When In2Al4N3As3 (P3m1) is calculated with PET-OMat-S (machine-learned potential), the elastic constant C44 is 29.04 GPa, the Poisson's ratio (Hill average) is 0.333, the longitudinal speed of sound in a polycrystal is 5.195 km/s, the transverse speed of sound in a polycrystal is 2.602 km/s and the elastic Debye temperature is 330.4 K. When Sc2Ti2CrAl3 (I-4m2, No. 119) is calculated with DFT (PBEsol), the volume is 16 Å³/atom. We ran DFT (PBEsol) on Pt2B (Pnnm, No. 58) (at a pressure of 8 GPa) and found that its volume is 13 Å³/atom. We ran r2SCAN meta-GGA on Sc6CuAuAl4 (I4/mmm) and found that its elastic constant C33 is 104.8 GPa, its elastic constant C44 is 75.65 GPa, its Poisson's ratio (Hill average) is 0.290, its longitudinal speed of sound in a polycrystal is 5.595 km/s, its transverse speed of sound in a polycrystal is 3.044 km/s and its elastic Debye temperature is 379.2 K. We ran DFT (PBEsol) on Na4Co3IrTe8 (R-3m, No. 166) (using the Ag4Co3IrTe8 cell parameters) and found that its density of states within about 0.4 eV of the Fermi level is 0.359 states/eV per atom. We ran PBE0 on MgCd3S2Se2 (R3m) and found that its calculated band gap is 2.6 eV. When VPtSe2Te2 (P-6m2, No. 187) is calculated with DFT (PBEsol), the density of states within about 0.2 eV of the Fermi level is 0.656 states/eV per atom, the spin polarisation near the Fermi level is -23.51 % and the largest spin moment on one atom is 0.866 μB. We ran DFT (PBEsol) on BeCdHgSe3 (P3m1) (+0.5% biaxial strain in the (0001) plane) (remark: doubtful: the gap is so narrow that the bands may be inverted) and found that its electron effective mass is 0.04 m_e. We ran r2SCAN meta-GGA on Sc4AgNi2Zn (R-3m, No. 166) and found that its volume is 17 Å³/atom. When Co4Ag3Al (Cm, No. 8) is calculated with MACE-MPA-0 (machine-learned potential), the formation energy is 0.1 eV/atom. When Ta2NbMo3 (I4/mmm, No. 139) (67% unlike-species pairs, I4/mmm ordering) is calculated with r2SCAN meta-GGA, the volume is 17 Å³/atom. When Nb2Ga3 (P-1) is calculated with PET-MAD-S 1.6 (machine-learned potential), the bulk modulus is 128 GPa.